Computed values

compound, symmetry, method, enthalpy of formation [eV/atom], observed
Fe2CoNi, I4/mmm, GGA-PBE, 0.0, -
NiH, "Fm-3m, #225", GGA-PBEsol, -0.1, formation enthalpy = -4.4 kJ/mol
Rh3Co2Mn, "P4/mmm, #123", r²SCAN, -0.1, -
AuAgTe, "P21/c, #14", r2SCAN+rVV10, 0.0, -